Simulation summary

* La4N2O, slab model of the (11-20) surface, with a thickness of about 9 Å, orientation given in the ordered crystal's own axes: GGA-PBEsol lattice parameter along the a axis 6.275 Å, unit cell dimension b 12.79 Å, average nearest-neighbor distance 2.371 Å, thickness t measured between outermost atomic centres 7.478 Å
* CuI, neutral I vacancy in a sheet, 36-atom cell: r²SCAN+D3(BJ)-ATM net μ_spin per cell 1 Bohr magnetons, largest local magnetic moment (spin contribution) 0.111 Bohr magnetons
* Ir3Ru3W2 (space group Pm), W_Ir^{0} (site 1 of 3), periodic cell with 32 atoms: HSE DOS within ~0.4 eV of E_F 0.408 states/eV per atom
* W8Ta3Zr (space group P3m1): HSE DOS within ~0.4 eV of E_F 0.474 states/eV per atom, energy relative to the composition-weighted average of TaW2 and ZrW2 in their P63/mmc forms -7.323 meV per atom
* GeP (germanium phosphide) (space group R3m), ultrathin sheet, 4-layer: PBEsol+D3 (remark: doubtful) E_vac − E_CBM 4.71 eV
* AgCo2Ir (space group R-3m), (11-20) surface, 6.6 Å slab: GGA-PBEsol DOS within ~0.2 eV of E_F 1.059 states/eV per atom, spin polarisation in the vicinity of the Fermi level -33.39 %, largest local magnetic moment (spin contribution) 1.857 Bohr magnetons
* Sc5S2 (space group C2/c), (110) surface, 11.0 Å slab: HISS calculated E_g 0.00 eV
* La2RuPt3P4 (space group P-4m2), Sc substituting for La, 1 in 8: HSE DOS within ~0.4 eV of E_F 0.296 states/eV per atom
* InAu2Hf2 (space group P42/mnm): optB86b-vdW (remark: doubtful: it includes the strain energy of another functional's geometry) enthalpy of formation -0.48 eV per atom
* RbCsTe (space group P4/nmm), Sb_Te, 1 of 8 replaced: r²SCAN net μ_spin per cell 1 Bohr magnetons
* TlFeO3 (space group R-3): HSE (remark: not the ground state; doubtful: it includes the strain energy of another functional's geometry) enthalpy of formation -0.81 eV per atom
* Sn6AuNi (space group R-3), (10-10) surface, 3.7 Å slab: PET-OMat-S (machine-learned potential) surface energy σ 0.42 J m-2
* CuAcF6 (space group R-3m), (11-20) surface, 7.1 Å slab: HSE calculated E_g 3.64 eV
* Sn2SiSe2S2 (space group Cm): PET-OMAD-S (machine-learned potential) arithmetic mean of the Voigt and Reuss shear moduli 14.21 GPa, Hill-averaged Young's modulus 35.78 GPa, highest Γ-point phonon frequency of the simulation cell 535.7 cm^-1, VRH Poisson's ratio 0.259, polycrystalline longitudinal sound velocity 3.200 km s⁻¹, polycrystalline transverse sound velocity 1.825 km s⁻¹
* ordered Pt2Ge0.5Si0.5 (space group P4/mmm): GGA-PBEsol DOS within ~0.4 eV of E_F 0.266 states/eV per atom
* ZrSe2 (zirconium diselenide) (space group Pca21), Cl_Se (4-fold site), 1 of 16 replaced: r²SCAN lattice parameter along the a axis 6.732 Å, unit cell dimension b 6.403 Å, c-axis length 6.482 Å, average nearest-neighbor distance at the 4-coordinate dopant site 2.833 Å, volumetric strain based on volume per atom -0.346 %